vdW-DF3-opt2 gives Cu2Ga2SeSTe2 in C2 a CuGaSTe–CuGaSeTe mixing energy (I212121 endmembers as reference) of -1.891 meV/atom.

DFT (PBEsol) predicts that TaAuAl in P63/mmc has a lowest zone-centre optic mode frequency (negative when imaginary) of 64.33 1/cm.